Calculated properties

| Formula | Symmetry | Functional | Result |
|---|---|---|---|
| NbCo3Ga2 | #123 | r2SCAN meta-GGA | Curie–Weiss temperature -344 K |
| SrLa2HfO6 | #146 | r2SCAN shifted to the HSE06 gap | threshold energy for direct absorption of 1 per micrometer 5.98 eV; calculated absorption onset relative to the band gap 0.30 eV; threshold energy for direct absorption of 10 per micrometer 6.12 eV; optical absorption coefficient for vertical transitions at a wavelength of 589 nm 0.00 per μm; ideal solar cell efficiency η (thickness L = 0.5 μm, direct absorption) 0.0 % |
| FrNiAsO4 | R-3 | r2SCAN+U shifted to the HSE06 gap | threshold energy for direct absorption of 1 per micrometer 5.22 eV; calculated absorption onset relative to the band gap 0.78 eV; threshold energy for direct absorption of 10 per micrometer 5.47 eV; optical absorption coefficient for vertical transitions at a wavelength of 589 nm 0.00 per μm; ideal solar cell efficiency η (thickness L = 0.5 μm, direct absorption) 0.0 % |
| CaAg3Zn8 | #156 | r2SCAN meta-GGA | smallest zinc–zinc separation d_min 2.50 Å; nearest-neighbour bond length d(Ag–Zn) 2.92 Å; nearest-neighbour bond length d(Ca–Zn) 2.99 Å |
| Sr2Cu4GeSi3 | P-4m2 | r2SCAN meta-GGA | reflectance at 450 nm 28 %; reflectance at 550 nm 52 %; reflectance at 633 nm 65 %; reflectance at 650 nm 66 % |
| Hf2ON2 | #1 | r2SCAN meta-GGA | avg. Bader vol. (Hf) 10.7 Å³; avg. Bader vol. (O) 13.1 Å³; avg. Bader vol. (N) 14.5 Å³ |
| RbKAl2Br8 | #148 | r2SCAN + spin-orbit coupling | r2SCAN-calculated gap including spin-orbit effects 4.99 eV |
| LaPdGe3 | P2/m | r2SCAN meta-GGA | lanthanum 5d occupation number per atom 2.1; lanthanum 5d band centre (filled states only, Fermi level at zero) -2.52 eV; lanthanum 4f occupation number per atom 0.2; lanthanum 4f band centre (filled states only, Fermi level at zero) -1.83 eV; palladium 4d occupation number per atom 9.2; palladium 4d band centre (filled states only, Fermi level at zero) -3.85 eV |